First-principles data

We ran DFT (LDA) on wurtzite GaN with 33.3% Gd on the cation sublattice (stress-free, one quasi-random Ga32Gd16N48 cell) (remark: not checked against measurements) and found that its electromechanical coupling coefficient k_t² is 8.6 %.
When an isolated slab with 6 metal-atom layers built from bulk antipolar Pbca ZrO2 in the (100) orientation (indexed on a 10.1 × 5.3 × 5.1 Å cell, with 1 × (O replaced by 2 Cl) on each face per 27 Å² cell) is calculated with r2SCAN+rVV10 (remark: not checked against measurements), the effective coordination number in cation layer 1 from the surface, averaged over both faces is 6.2, the effective coordination number in cation layer 2 from the surface, averaged over both faces is 6.8 and the effective coordination number in cation layer 3 from the surface, averaged over both faces is 6.8.
When one Cl atom captured by the Os monovacancy in AlOs in Pm-3m, #221 (Cl next to 8 Al and 5 Os, including the vacancy's formation, Cl taken from HCl with release of H2, removed Os referred to the pure element) is calculated with DFT-r2SCAN (remark: not checked against measurements), the solution energy E_sol excluding zero-point energy is 4.02 eV and the ZPE-corrected solution energy is 4.00 eV.
When a fully strained (unrelaxed in-plane) epitaxial Ru layer on V(100) (3 monolayers) is calculated with r2SCAN+rVV10 (remark: the slab's magnetism may be an artefact), the E_vac − E_F is 4.59 eV, the nearest-neighbor distance from the first layer to substrate V is 2.50 Å, the Bader charge per atom in the first layer is -0.78 e, the surface-layer spin moment per atom, magnitude, from Hirshfeld analysis is 1.12 μB and the surface-layer d-band centre with respect to the Fermi level is -1.45 eV.
When an adatom of Hf on free-standing monolayer 2H-MoSe2 is calculated with DFT-HSE06 (remark: the same atoms are lower as another defect; such sites, shapes and spins missed their lab check), the minimum Hf–Se distance for defect charge -1 is 2.42 Å, the height of the Hf atom above the outermost atomic plane (q = -1) is 0.84 Å and the Bader charge on Hf (q = -1) is 1.43 e.
We ran HSE06 ΔSCF on a Si atom (bonded to 1 H at 1.75 Å and 3 C at 1.82 to 1.86 Å; bonded to the added H; 6.0 Å into the 4H-SiC from the interface at the Si face (0001) of 4H-SiC) at interstitial H (charge +1; 4.5 Å into the 4H-SiC from the interface at the Si face (0001) of 4H-SiC) in a stack of nitrogen-containing SiO2 on the ±(0001) surfaces of 4H-SiC (remark: atoms' shifts narrowly missed their lab check; one small model of the interface; the frozen core made Si's shifts 12% too large in test molecules) and found that its Si 2p binding energy shift with respect to the average in the interior of defect-free 4H-SiC is 1.18 eV.
We ran r2SCAN with semicore states on a Ga atom (bonded to 4 O at 1.83 to 1.92 Å) in a-InGaZnO (In:Ga:Zn = 2:2:1) (defect-free, quenched sample 8) (remark: such values missed their lab check; a learned potential made the glass) and found that its ⁷¹Ga quadrupolar coupling constant C_Q is -16.0 MHz.
When the reaction Ru(C6H6)(chd) → Ru(chd)* + C6H6* (Ru(C6H6)(chd) = (benzene)(1,3-cyclohexadiene)ruthenium) at a full inhibitor layer of acetylacetone (enol) (bound by Hacac → C5H7O2* + ½ H2; 3.4 per nm²) on bare TiN(100) slab (1.78 nm² cell, gas at 10 Pa) is calculated with transition-state theory on rev-vdW-DF2//r2SCAN+rVV10 (remark: not checked against measurements; a structure isn't fully relaxed; a surface atom is drawn up, over an unknown barrier; from a constrained structure, not a true saddle; its electronic state is in doubt; the final products' energy is unknown; with estimated vibrations), the log10(net TOF / s⁻¹) at 150 °C, without competing reactions is -70.3, the log10(net TOF / s⁻¹) at 250 °C, without competing reactions is -57.1 and the log10(net TOF / s⁻¹) at 350 °C, without competing reactions is -48.1.
We ran ωB97X-D3(BJ) on gaseous Si(OMe)2(OEt)⁻ (singlet, anion of: ethoxodimethoxosilicon) and found that its Si Hirshfeld charge is 0.02 e, its least positive Hirshfeld partial charge on a methoxide ligand is -0.34 e, its highest Hirshfeld charge on a methoxy ligand is -0.33 e and its Hirshfeld charge on the ethoxy ligand is -0.35 e.
We ran RPBE//rev-vdW-DF2 on CH3CHCH2* on Ru(10-11) (remark: the same calculation in rev-vdW-DF2 missed its lab check) and found that its E_ads (negative if bound) is -0.57 eV and its formation energy relative to CH4(g) and H2(g) is 2.47 eV.
When the loss of H⁺ from [MoO2(C3H2O4)(OH)(H2O)]⁻ to give [MoO3(C3H2O4)(H2O)]²⁻ in aqueous solution (ligand, in any protonation state: malonate) is calculated with ωB97M-V/SMD//B3LYP-D4 with 12 explicit outer waters (remark: this method missed its lab check; the method's mean absolute error on like measurements is 1.6 log units), the acid dissociation constant (pKa) at 25 °C is 1.8 and the standard reaction Gibbs energy at 25 °C is 10.0 kJ mol⁻¹.
When the reaction cod* → cyclo[CCH2CH2CHCHCH2CH2CH]* + H* on Ir(111) (cod: 1,5-cyclooctadiene) is calculated with harmonic transition-state theory on rev-vdW-DF2 (remark: this method missed its lab check on barriers), the log10 of the forward rate constant in s⁻¹ at 200 °C is 12.6, the log10 of the forward rate constant in s⁻¹ at 300 °C is 12.6, the log10 of the forward rate constant in s⁻¹ at 400 °C is 12.6, the lg(k_rev/s⁻¹) at 300 °C, site-normalised, unit coverages is 7.9 and the log10 of the reactive uptake coefficient per gas-surface collision at T = 300 °C is 0.0.